DFT results

HSE06 run on arsenic selenide (space group C2/m, no. 12), iridium at the arsenic position, on the 4i site with 6 Se neighbours at a mean 2.68 Å (remark: this charge state isn't settled) finished: shortest Ir–Se bond length, q = +2 = 2.44 Å, displacement of Ir from the lattice site in charge state +2 = 0.21 Å, shortest Ir–Se bond length, q = 0 = 2.46 Å, displacement of Ir from the lattice site in charge state 0 = 0.19 Å, shortest Ir–Se bond length, q = -2 = 2.46 Å, displacement of Ir from the lattice site in charge state -2 = 0.26 Å